Calculated properties

Task: estimate the N12-SX result for body-centered cubic vanadium (starting from a body-centered cubic lattice).
Answer: N(E) within ~0.2 eV of EF 1.184 states/eV per atom and mean Fermi speed 6.092 10⁵ m/s

Q: What does HSE06 give for NbVO5 [Pmn2_1, orthorhombic] (under biaxial strain of +2.4% in the (001) plane, other dimensions fixed)?
A: The calculated minimum direct band gap is 3.579 eV.